DFT results

crystal, space group, system, method, remark, highest zone-center phonon [cm⁻¹], observed
Ag3PS4 (silver thiophosphate), Pmn21, -0.5% (100) biaxial strain, PBEsol, without LO-TO splitting, 522, -
CrB-type zirconium monosilicide, -, "ε_biax = +3% in the (010) plane, all other strains zero", PBEsol, without LO-TO splitting, 353, -
β-tin, I41/amd, +1% (110) biaxial strain, GFN1-xTB (tight binding), without LO-TO splitting, 205, "unstrained Sn (β-Sn, I41/amd): highest zone-centre phonon = 132.5 cm⁻¹ (Γ5 mode, neutron scattering)"
PbCrF6, R-3, -, SevenNet-0 (machine-learned potential), doubtful: it relaxed to a cell whose proportions differ from the given one's by over 8%; without LO-TO splitting, 419, -
SnWV6, Pm-3, -, PBEsol, without LO-TO splitting, 292, -
CaMgO2 (calcium magnesium oxide), Pmmn, +0.8% (001) biaxial strain, r²SCAN+D3(BJ)-ATM, without LO-TO splitting, 547, -
TlCdCsCl6, P312, "ε_biax = +1.5% in the (0001) plane, all other strains zero", r2SCAN, without LO-TO splitting, 242, -
InRbSe, Cmcm, uniaxially strained by +1% along [010], PBEsol, without LO-TO splitting, 178, -
ordered Cd0.25Hg0.25Zn0.5Se, Amm2, -, PET-OMat-S (machine-learned potential), without LO-TO splitting, 187, -
ordered RbAgSe0.5Te0.5, P-6m2, -, N12, without LO-TO splitting, 153, -
Cu4NiCo, P4/mmm, -, MACE-MPA-0 (machine-learned potential), without LO-TO splitting, 247, -
PdPtNi2, P4/mmm, -, EAM (force field), without LO-TO splitting, 258, -
A15 vanadium-gallium, Pm-3n, +1.5% (001) biaxial strain, HSE06, without LO-TO splitting, 269, -
ordered In0.5Ga0.5P0.5Sb0.5, Pmm2, +2% (100) biaxial strain, PBEsol, without LO-TO splitting, 291, -
K2GeClBr3, Immm, constrained to the Rb2GeClBr3 lattice, PBEsol, without LO-TO splitting, 122, -
InAgRh2, P4/mmm, constrained to the Rh2ZnIn lattice, HSE06, without LO-TO splitting, 232, -